Simulation summary

Ca7Sc16TiSe32(001) (C2/m, #12) / DFT-r2SCAN (remark: may be polar) / surface energy per unit area: 0.6 J/m^2
Ti4ON4(110) (I4/m, #87) / r2SCAN+rVV10 / surface energy per unit area: 1.9 J/m^2
Ho2CdGe2(210) (P4/mbm, #127) / DFT-r2SCAN / surface energy per unit area: 1.2 J/m^2
Hf2Ta2Al3(21-31) (P6/mmm, #191) / DFT-r2SCAN / surface energy per unit area: 2.2 J/m^2
La8V7WO32(-111) (P1, #1) / DFT-r2SCAN / surface energy per unit area: 0.6 J/m^2
OsBe7Ge8As16(100) (P1, #1) / DFT-r2SCAN / surface energy per unit area: 0.8 J/m^2
Tl4Nb4O13(210) (F-43m, #216) / DFT-r2SCAN / surface energy per unit area: 0.7 J/m^2
Ba8LaRh7F40(1-21) (P-1, #2) / DFT-r2SCAN (remark: perhaps lowered by a distortion) / surface energy per unit area: 0.5 J/m^2
BaIn4(110) (I4/mmm, #139) / DFT-r2SCAN / surface energy per unit area: 0.6 J/m^2
CaCu5-type YCu5(21-31) / DFT-r2SCAN / surface energy per unit area: 1.6 J/m^2
AlF3(100) (Pm-3m, #221) / DFT-r2SCAN (remark: may be polar) / surface energy per unit area: 2.9 J/m^2
Li3GdAs2(0001) (P-3m1, #164) / DFT-r2SCAN / surface energy per unit area: 0.6 J/m^2
TiPtGa(10-12) (P63/mmc, #194) / DFT-r2SCAN / surface energy per unit area: 1.6 J/m^2
BeAl2O4 (Pnma), (201) surface / DFT-r2SCAN / surface energy per unit area: 2.0 J/m^2
K2TeS3 (P21/c), (011) surface / DFT-r2SCAN / surface energy per unit area: 0.1 J/m^2
Y2GaSe(010) (Cmcm, #63) / DFT-r2SCAN / surface energy per unit area: 0.5 J/m^2